First-principles data

Compound	Space group	System	Functional	Remark	γ_surf [J/m^2]	measured
Gd3Zn11	Immm	(013) surface	r2SCAN meta-GGA	-	1.3	-
ThAl12	I4/mmm	(100) surface	r2SCAN meta-GGA	-	1.0	-
Zn8Ge3Si4CP16	#82	(114) slab	r2SCAN meta-GGA	-	0.9	-
Pd7Fe	#225	(100) slab	r2SCAN meta-GGA	-	1.8	-
ScGe2	Cmcm	(130) surface	DFT (PBEsol)	-	1.2	-
In4PdLa	#63	(112) slab	r2SCAN meta-GGA	-	0.8	-
RhMn2Ti3	#123	(101) slab	r2SCAN meta-GGA	-	2.2	-
NiCu8	P-3m1	(01-12) surface	r2SCAN meta-GGA	-	1.7	-
åkermanite (MgCa2Si2O7)	-	(001) slab	r2SCAN meta-GGA	-	1.1	-
Al3PdNb2	#194	(20-21) slab	r2SCAN meta-GGA	-	2.2	-
Ni5B2	#15	(111) slab, non-spin-polarized	RPBE	-	2.0	-
Ag7La8LiO16	#2	(11-3) slab	r2SCAN meta-GGA	-	0.6	-
InBi2O6	#150	(02-21) slab	r2SCAN+rVV10	-	1.0	-
face-centered cubic Tl	-	(111) slab	r2SCAN meta-GGA	-	0.3	Tl (phase not stated): mean surface energy = 0.562 J/m² (525 to 559 K)
NbSr2O4	#139	(001) slab	r2SCAN meta-GGA	-	0.9	-
ordered Mg0.5Cd0.25Zn0.25S	#31	(120) slab	r2SCAN+rVV10	-	0.7	-
RhTa3	#223	(211) slab	DFT (PBEsol)	-	3.0	-
ordered Ba0.25Sr0.75TiO3	#107	(211) slab	r2SCAN meta-GGA	-	1.2	-
VBa2N3	#64	(010) slab	r2SCAN meta-GGA	-	0.5	-
Ag8Hg4Ge3VO16	#8	(11-1) slab	r2SCAN meta-GGA	-	0.4	-
CrZr5Sb2	#140	(100) slab	r2SCAN meta-GGA	-	1.3	-
Ca3NiTi8F40	Cm	(011) surface	r2SCAN meta-GGA	-	0.2	-
Bi2Sr	#11	(11-2) slab	r2SCAN meta-GGA	-	0.5	-
YLa3O	#221	(110) slab	r2SCAN+rVV10	perhaps lowered by a distortion	1.1	-